Simulation summary

rock salt-type AlN:Mg,Zr (8.33% Mg, 8.33% Zr, relative to all cations), fully relaxed, single Al40Mg4Zr4N48 SQS by r2SCAN (remark: the same calculation in r2SCAN+rVV10 missed its lab check) => relative energy with respect to the wurtzite phase 267.1 meV per formula unit
bare (110)-oriented molybdenum surface, surface Mo atom (bonded to 10 Mo, and to Cl and Ti of the adsorbate; level with the adsorbate-free surface's top heavy atom; one of 4 alike) beside reacted TiCl4 (split into Cl2Ti (on Mo) and 2 × Cl (on Mo)), at a coverage of 0.89/nm² by PBEsol ΔSCF on r2SCAN+rVV10 geometries (remark: its lab check passed, but had no case like this; other products may be lower) => Fermi-referenced Mo 3d5/2 XPS binding energy calibrated to a single measured peak 227.65 eV, Mo 3d5/2 chemical shift referenced to the substrate's own Mo 3d5/2 line -0.25 eV
gaseous Ru(N2)⁻, doublet, anion of: (dinitrogen)ruthenium by PBE0-D3(BJ)//ωB97X-D3(BJ) => electronic energy difference E(quartet) − E(doublet) 0.23 eV
gas-phase formation of SiH2ClSiCl3 and HCl from SiH2Cl2 and SiHCl3 by silylation by r2SCAN-D4//ωB97X-D3(BJ) (remark: not checked against measurements) => 298 K activation enthalpy for the singlet channel measured from the separated-reactant asymptote 232.9 kJ mol⁻¹